DFT results

[PET-OMAD-S (machine-learned potential)] GeSi2 (Cm), Si_Ge^{×} (site 3 of 4), 36-atom cell, Ge-rich: formation energy = 0.0 eV
[r2SCAN] Si2CGe (P3m1), neutral C-on-Si antisite (next to 4 Ge), 32-atom cell, from the pure elements (remark: doubtful: it includes the strain energy of another functional's geometry): formation energy = 0.6 eV
[PET-OMat-S (machine-learned potential)] Ga5AlAs6 (P3m1), neutral As-on-Ga antisite (site 5 of 5), 36-atom cell, from the pure elements: formation energy = 1.8 eV
[PBE] ordered Ta0.5Nb0.5S0.5Se1.5 (P3m1), S_Ta^{×} (next to 6 Se), 36-atom cell, from the pure elements (remark: doubtful: it includes the strain energy of another functional's geometry): formation energy = 4.3 eV
[r2SCAN+D3(BJ)] ordered Sn0.5Ge0.5Se2 (P-3m1), V_Se^{×} (next to 3 Sn), 24-atom cell, from the pure elements: formation energy = 1.6 eV
[PBEsol] InGa2Al2Sb5 (Cm), neutral Sb-on-Ga antisite (site 1 of 2), 30-atom cell, from the pure elements (remark: doubtful): formation energy = 1.6 eV
[MACE-MPA-0 (machine-learned potential)] α-germanium telluride (R3m), V_Te^{×}, 32-atom cell, Ge-rich: formation energy = 1.7 eV
[optB88-vdW] Ti4NbReIr2 (R-3m), Re_Ir^{×}, 32-atom cell, from the pure elements (remark: doubtful: it includes the strain energy of another functional's geometry): formation energy = 1.4 eV
[rev-vdW-DF2] TaMo2ReS8 (Pmm2), Re_i^{×}, 24-atom cell, from the pure elements: formation energy = 4.5 eV
[MACE-MPA-0+D3(BJ) (machine-learned potential)] ordered AlP0.8As0.2 (R3m), V_Al^{×} (site 3 of 5), 30-atom cell, from the pure elements: formation energy = 4.0 eV
[PET-OMat-S+D3(BJ) (machine-learned potential)] ordered In0.25Ga0.75Se0.75S0.25 (P3m1), Se_S^{×}, 32-atom cell, from the pure elements: formation energy = 0.2 eV
[PBE+D3(BJ)] ordered W0.5Mo0.5Se2 (P-3m1), V_Mo^{×}, 36-atom cell, from the pure elements: formation energy = 5.5 eV
[PET-OMat-S (machine-learned potential)] Ni2Zn3Si (Fd-3m), V_Ni^{×}, 24-atom cell, from the pure elements: formation energy = 1.5 eV
[PBEsol] ordered CdSi0.5Ge0.5As2 (I-4), V_Ge^{×}, 32-atom cell, from the pure elements: formation energy = 2.8 eV
[PET-OMat-S (machine-learned potential)] FeB-type titanium monosilicide, Ti_i^{×}, 32-atom cell, Ti-rich: formation energy = 5.0 eV
[MACE-MPA-0 (machine-learned potential)] CuPt-ordered In2AsSb (R3m), neutral As-on-In antisite (next to 1 As and 3 Sb), 28-atom cell, from the pure elements: formation energy = 1.0 eV